Crystal  Space group  System  Method  Remark  Result
ordered Si1.5Sn0.5C(11-20)  P3m1  thickness t = 5.3 Å  r2SCAN meta-GGA  -  γ_surf 0.90 J m⁻²
CN2Nb2Zr  I4/mmm  -  GGA-PBEsol  -  calculated band gap 0.00 eV
Mg2Pb3S6Sn  P3m1  neutral S self-interstitial (S_i), vs. pure elements, 36 atoms/cell  TPSS  doubtful: it includes the strain energy of another functional's geometry  defect formation energy 1.05 eV
SnPtS2Se2  C2/m  -  rev-vdW-DF2  doubtful: the gap is so narrow that the bands may be inverted  reciprocal of the direction-averaged inverse hole effective mass 0.364 m0
Ti2V4TaNbSi8  Amm2  -  PET-MAD-S 1.6 (machine-learned potential)  doubtful: it relaxed to a cell whose proportions differ from the given one's by over 8%  E_f -0.35 eV per atom
HfLi8O6  R-3  N on the O site (N_O), N doping level: 16.7%  HSE06@PBE  -  calculated width of the largest electronic gap close to E_F 3.685 eV; calculated energy gap between occupied and unoccupied states 1.988 eV; M_tot per cell 1 μB; maximum spin magnetic moment on a single atom 0.261 μB
K3O2Pt(100)  P42/mnm  thickness t = 12.5 Å  GGA-PBE  -  electronic DOS in a window of about ±0.2 eV centered on the Fermi energy 1.470 states/eV per atom
S4VW  P-6m2  Nb on the W site (Nb_W), 1 out of 4  HSE06 hybrid DFT  -  M_tot per cell 3.928 μB; maximum spin magnetic moment on a single atom 1.006 μB
AgBiAsI  R3m  (11-20) surface, 8.3 Å film  GGA-PBE  doubtful: the cells may differ in a second way, such as a distortion that only some of them made, so their differences needn't come from the stated change  γ_surf 0.16 J m⁻²
ordered CsI0.5Br0.5  P4/mmm  -  GGA-PBEsol  -  lattice parameter a 5.268 Å; cell parameter along the c axis 7.452 Å
ordered BiSbSe1.5Te1.5(010)  Cm  thickness t = 4.2 Å  GGA-PBE  -  average nearest-neighbour interatomic distance 2.696 Å; geometric slab thickness excluding atomic radii 5.691 Å; shortest interatomic distance d_min 2.584 Å
SrCa2F6  P-3m1  (10-10) surface, 13.6 Å film  r2SCAN meta-GGA  -  electron affinity (EA) 0.93 eV
Bi2GeTe4  R-3m  freestanding sheet, 1-layer  rev-vdW-DF2  -  electron affinity (EA) 4.36 eV
Pb2Pd(101)  I4/mcm  thickness t = 6.8 Å  GGA-PBE  -  average nearest-neighbour interatomic distance 2.846 Å; geometric slab thickness excluding atomic radii 5.003 Å; shortest interatomic distance d_min 2.798 Å
GeHg2Li4Mg(11-20)  R3m  thickness t = 11.4 Å  vdW-DF  -  work function φ 3.22 eV
LiBa3N  P63/mmc  -  DFT-LDA  -  electronic DOS in a window of about ±0.4 eV centered on the Fermi energy 0.842 states/eV per atom